{"formula": "PtNiSi2", "sg": "Pmn21", "case": "-3.6% biaxial strain in the (010) plane, other dimensions held", "xc": "PET-OMAD-S (machine-learned potential)", "energy relative to the unstrained cell [meV/atom]": 46.64, "mean in-plane stress, positive in tension [GPa]": -17.14}
{"formula": "Cr2Nb2C3Si", "sg": "P3m1", "case": "+0.5% biaxial strain in the (0001) plane", "xc": "PET-OMat-S (machine-learned potential)", "energy relative to the unstrained cell [meV/atom]": 0.555, "mean in-plane stress, positive in tension [GPa]": 1.565}
{"formula": "MoN (molybdenum mononitride)", "sg": "P6_3/mmc", "case": "-3% uniaxial strain along [0001]", "xc": "PBE", "remark": "doubtful", "energy relative to the unstrained cell [meV/atom]": 19.06}
{"formula": "rock-salt lanthanum arsenide", "case": "-0.5% biaxial strain in the (110) plane", "xc": "PBE+D4", "energy relative to the unstrained cell [meV/atom]": 0.648, "mean in-plane stress, positive in tension [GPa]": -0.706}
{"formula": "Cd3S2Se", "sg": "P2/m", "case": "-2.4% biaxial strain in the (001) plane, other dimensions held", "xc": "PET-MAD-S 1.6 (machine-learned potential)", "energy relative to the unstrained cell [meV/atom]": 13.76, "mean in-plane stress, positive in tension [GPa]": -4.612}
{"formula": "4H-Ag", "sg": "P63/mmc", "case": "+1.2% biaxial strain in the (0001) plane", "xc": "GFN1-xTB (tight binding)", "energy relative to the unstrained cell [meV/atom]": 1.967, "mean in-plane stress, positive in tension [GPa]": 1.415}
{"formula": "NaBaCeSbO6", "sg": "F-43m", "case": "-1.5% uniaxial strain along [111], other dimensions held", "xc": "SevenNet-l3i5+D3(BJ) (machine-learned potential)", "energy relative to the unstrained cell [meV/atom]": 1.861, "uniaxial stress, positive in tension [GPa]": -2.855}
{"formula": "wurtzite MgO", "sg": "P63mc", "case": "-0.8% uniaxial strain along [11-20]", "xc": "PBEsol", "energy relative to the unstrained cell [meV/atom]": 0.251, "uniaxial stress, positive in tension [GPa]": -0.831}